Simulation summary

r²SCAN ΔSCF on r²SCAN+rVV10 geometries run on GaN(101̄0) (clean surface), I atom (in H2ISi; bonded to Si, and to Ga of the surface) of reacted SiH2I2 (split into H2ISi (on Ga and N) and I (on Ga)), surface concentration Γ = 1.01 nm⁻² (remark: its lab check passed, but had no case like this; other products may be lower) finished: I 3d5/2 BE (vs. E_vac of the adsorbate-free surface, one-point calibration to experiment) = 625.53 eV
r²SCAN ΔSCF on r²SCAN+rVV10 geometries run on CoSi₂(111) without adsorbates, its outer trilayer consisting of one Co plane between two Si planes, I atom (bonded to Hf, and to Co and Si of the surface; one of 2 alike) of intact adsorbed HfI4, surface concentration Γ = 0.91 nm⁻² (remark: its lab check passed, but had no case like this; at best metastable, as a reacted form is lower) finished: BE(I 3d5/2) relative to the Fermi edge with single-line experimental calibration = 619.78 eV
HSE06 ΔSCF on r²SCAN+rVV10 geometries run on bare TiO₂ anatase (101) surface, I atom (bonded to Ti of the surface) of reacted SiH2I2 (split into H2ISi (on O and Ti) and I (on Ti)), surface concentration Γ = 0.86 nm⁻² (remark: its lab check passed, but had no case like this; other products may be lower) finished: I 3d5/2 BE (vs. E_vac of the adsorbate-free surface, one-point calibration to experiment) = 623.93 eV